| formula | system | theory | remark | result |
|---|---|---|---|---|
| Hf(NEtMe)4 adsorbed on bare CoSi2(111), ending in a Si-Co-Si trilayer | coverage 0.91 per nm², intact | rev-vdW-DF2 | - | shortest N-Si bond length between adsorbate and surface 1.89 Å |
| Ni/Si-terminated NiSi(111) with adsorbed CH3CH2CH2N(CH3)CH3 | - | rev-vdW-DF2 | - | minimum adsorbate–surface N–Si distance 2.08 Å; longest C-C bond length in the adsorbate 1.53 Å; r_max(C–N), adsorbate-internal bonds 1.51 Å |
| atomic N adsorbed on amorphous SiO2 with 4.1 Si-CH3 per nm² | 0.69 adsorbates per nm² | r2SCAN+rVV10 | one small patch, and a learned potential made the glass; at best metastable, as a reacted form is lower in r2SCAN+rVV10; a bond of the surface opens | shortest N-Si bond length between adsorbate and surface 1.80 Å; shortest N-O bond length between adsorbate and surface 1.39 Å |
| SiI2N(CH3)2 on Si-terminated tetragonal WSi2(112) | - | rev-vdW-DF2 | - | minimum adsorbate–surface N–Si distance 1.95 Å; minimum adsorbate–surface Si–W distance 2.49 Å; nearest-neighbour distance from adsorbate Si to surface Si 2.63 Å; minimum adsorbate–surface I–Si distance 3.02 Å; r_max(C–N), adsorbate-internal bonds 1.49 Å; length of the N–Si bond in the adsorbed state 1.94 Å |
| amorphous Si3N4 with 4.3 NH2 and 4.3 NH per nm², with adsorbed NH3 | coverage 0.86 × 10¹⁴ cm⁻², molecular state | r2SCAN+rVV10 | one small patch, and a learned potential made the glass; the surface is metastable, as it has a lower form | shortest N-Si bond length between adsorbate and surface 2.05 Å; r_min(H···N), hydrogen bond N–H···N with adsorbate as H donor 2.02 Å; largest Δr(N–H) upon adsorption 0.012 Å |
| N(ads) as an atomic adsorbate on Si-terminated NiSi2(111) | - | rev-vdW-DF2 | - | minimum adsorbate–surface N–Si distance 1.76 Å; minimum adsorbate–surface N–Ni distance 2.09 Å |
| atomic N adsorbed on Mo/Si-terminated tetragonal MoSi2(110) | - | rev-vdW-DF2 | - | minimum adsorbate–surface N–Si distance 1.74 Å; minimum adsorbate–surface N–Mo distance 2.40 Å |
| SiMe3(NMe2) adsorbed on bare Si0.5Ge0.5(100), with buckled dimers (p(2×2)) | coverage 0.82 × 10¹⁴ cm⁻², molecular state | r2SCAN+rVV10 | one random arrangement of the alloy | shortest N-Si bond length between adsorbate and surface 1.99 Å; largest Δr(Si–N) upon adsorption 0.126 Å; largest Δr(C–N) upon adsorption 0.050 Å; largest Δr(C–H) upon adsorption -0.013 Å |
| atomic N adsorbed on bare C54-TiSi2(001) | coverage 0.64 per nm² | optB88-vdW | may include a relaxation of the slab itself; the thin slab distorts; the surface is metastable, as it has a lower form | shortest N-Si bond length between adsorbate and surface 1.76 Å |
| Co/Si-terminated CoSi(100) with adsorbed CH3CH(CH3)NC(CH3)N | - | rev-vdW-DF2 | - | minimum adsorbate–surface N–Si distance 1.75 Å; minimum adsorbate–surface N–Co distance 1.94 Å; longest C-C bond length in the adsorbate 1.53 Å; r_max(C–N), adsorbate-internal bonds 1.48 Å |
| NH adsorbed on Si-terminated ZrSi2(021) (axes c < a < b) | - | rev-vdW-DF2 | - | minimum adsorbate–surface N–Si distance 1.77 Å; minimum adsorbate–surface N–Zr distance 2.29 Å; length of the N–H bond in the adsorbed state 1.02 Å |
| Si-terminated TiSi(210) (lattice constants b < c < a) with adsorbed CH3N | - | rev-vdW-DF2 | - | minimum adsorbate–surface N–Si distance 1.79 Å; minimum adsorbate–surface N–Ti distance 2.05 Å; length of the C–H bond in the adsorbed state 1.10 Å; length of the C–N bond in the adsorbed state 1.47 Å |
| aniline adsorbed on bare Si(100), with buckled dimers (p(2×2)) | coverage 0.85 per nm², intact | r2SCAN+rVV10 | - | shortest N-Si bond length between adsorbate and surface 2.08 Å; shortest C-Si bond length between adsorbate and surface 1.95 Å; largest adsorption-induced change in C-C bond length 0.113 Å; largest Δr(C–N) upon adsorption 0.076 Å; largest Δr(N–H) upon adsorption 0.012 Å |
| HMe-amd adsorbed on Si-terminated IrSi(011) (axes b < a < c) | HMe-amd: N,N'-dimethylacetamidine | rev-vdW-DF2 | - | minimum adsorbate–surface N–Si distance 1.86 Å; r_max(C–N), adsorbate-internal bonds 1.47 Å; d_C–C of the adsorbed species 1.50 Å |